First-principles data

| crystal | space group | functional | position of the reflectivity dip [nm] | reflectance at the local minimum of the reflection spectrum [%] |
|---|---|---|---|---|
| Ta₃Ca₂Li₂O₁₀ | I4/mmm | r2SCAN meta-GGA | 640 | 4 |